First-principles data

compound & symmetry & system & theory & result & lab value \\
\hline
Sr2UN3Br & P-6m2 & - & r2SCAN & magnetic moment 0.00 μ_B/atom & - \\
Sn3Se2S & P21/m & - & vdW-DF-cx & magnetic moment 0.00 μ_B/atom & - \\
TiReTc2 & Fm-3m & - & isotropic Eliashberg theory in r2SCAN & superconducting critical temperature Tc (isotropic Migdal–Eliashberg, r2SCAN) 7.6 K & - \\
sodium strontium platinum hydride NaSrPt2H6 & P4/mmm & - & r2SCAN & volume per atom 10.3 A^3/atom & - \\
AlRhSb2O8 & Imm2 & - & a learned potential, at 300 K with vibrations, on a structure that the potential relaxed and DFT didn't & volume at 300 K from a machine-learned potential including vibrational effects 10.57 A^3/atom & - \\
ZrTa4H5 & I-4m2 & element: H & a learned potential, harmonic, on a structure that the potential relaxed and DFT didn't & frequency of the softest zone-centre optic mode with a machine-learning interatomic potential (negative when imaginary) 84 1/cm; maximum phonon frequency at Γ from a machine-learned interatomic potential (no NAC) 1479 1/cm; lowest vibrational wavenumber among modes that double the unit cell (machine-learned force field, negative when imaginary) 39 1/cm; largest imaginary phonon frequency from a machine-learning potential (given as negative, 0 if none) 0 1/cm; upper limit of the phonon spectrum predicted by an ML potential 1533 1/cm; ⟨ωph⟩ (ML potential) 712 1/cm & - \\
LaMg2I7 & C2/m & - & derived from a calculation of effective masses (r2SCAN on HSE06+D3's structure, without spin-orbit coupling) & minimum in-plane me* (r2SCAN) 0.70 m_0; r²SCAN intralayer electron mass anisotropy ratio (heaviest/lightest direction) 71.1 & - \\
sodium calcium scandium oxide NaCa2ScO4 & Fmm2 & - & r2SCAN & volume per atom 12.8 A^3/atom & - \\
cesium silver yttrium chloride Cs2AgYCl6 & Fm-3m & - & r2SCAN+rVV10 & magnetic moment 0.00 μ_B/atom & - \\
SrCa(TeO3)2 & P21/c & - & r2SCAN & largest principal effective mass of holes 7.03 m_0; splitting between the top two valence bands at the VBM 0.20 eV; minimum energy separation to the next conduction band for states near the CBM 0.00 eV; minimum energy spacing between the highest and second-highest valence bands near the band edge 0.00 eV; absolute CBM offset between spin channels 0.00 eV; energy separation between the VBM and the opposite-spin valence band edge 0.00 eV & - \\
Ru-Pd-Be compound RuPdBe2 & Fm-3m & - & anisotropic Eliashberg theory in PBEsol & superconducting transition temperature from anisotropic Eliashberg theory 0.2 K & - \\
water & Pca21 & - & r2SCAN+rVV10 & heat of formation -1.06 eV atom⁻¹ & H2O (ice, P63/mmc): formation enthalpy -292.05 kJ/mol (298 K) \\
sodium tungsten oxide Na4WO5 & I4 & - & r2SCAN & modulus of rigidity (G) 33 GPa; E 81 GPa & - \\
mercury zirconium chloride Hg4ZrCl5 & Amm2 & - & r2SCAN+rVV10 & magnetic moment 0.00 μ_B/atom & - \\
Pt4Zn3Ge3Si2 & P-43m & - & r2SCAN & photon-energy span of the hyperbolic band 0.00 eV; chroma C* 20; CIE L* 81; a* (+ red, − green) 5; CIE 1976 colour parameter b* 19; lowest plasma energy ħω_p over all polarisations 5.94 eV & - \\
CaAu3P2 & P63/mmc & - & r2SCAN+rVV10 & lowest plasma energy ħω_p over all polarisations 0.42 eV; fraction of incident solar radiation absorbed by a flat surface 56 %; plasmonic figure of merit −ε′/ε″ at 633 nm 0.00; reflectivity R(λ = 633 nm) 21 % & - \\
cesium lithium aluminum fluoride Cs2LiAlF6 & Fm-3m & - & r2SCAN & high-frequency dielectric constant 2.26; lowest zone-centre optical mode frequency -97 1/cm; ω_max(Γ) with LO–TO splitting 584 1/cm & - \\
ZrP2O6F2 & P-3m1 & - & r2SCAN+rVV10 & wavenumber of the softest optical phonon 12 1/cm; ω_max(Γ) with LO–TO splitting 1291 1/cm & - \\
BeICl & Ima2 & - & r2SCAN+rVV10 & maximum phonon frequency ω_max at the Gamma point (no NAC) 626 1/cm; position of the strongest Raman peak between 120 and 400 cm⁻¹ 231 1/cm; Raman scattering efficiency of the strongest peak in the 120–400 cm⁻¹ range 152.1 10⁻⁹ per cm and steradian; combined scattering efficiency of all Raman peaks from 120 to 400 cm⁻¹ (longitudinal optical phonons omitted) 237.8 10⁻⁹ per cm and steradian; area of the most intense Raman band in the 120–400 cm⁻¹ range as a percentage of the full-spectrum area 37 % & - \\
InTeI & Pmmn & - & r2SCAN+rVV10 & wavenumber of the softest optical phonon 20 1/cm; ω_max(Γ) with LO–TO splitting 171 1/cm & - \\
barium yttrium protactinium oxide Ba2YPaO6 & Fm-3m & - & r2SCAN+rVV10 & magnetic moment 0.00 μ_B/atom & - \\
yttrium tantalum boride YTaB4 & Cmmm & - & r2SCAN & magnetic moment 0.00 μ_B/atom & - \\
beryllium zirconium nitride BeZrN2 & P3m1 & - & r2SCAN & theoretical band gap 2.32 eV & - \\
NaTh2N3 & Immm & - & r2SCAN+rVV10 & wavenumber of the softest optical phonon 102 1/cm; ω_max(Γ) with LO–TO splitting 601 1/cm; total hyperbolic bandwidth 232 1/cm & - \\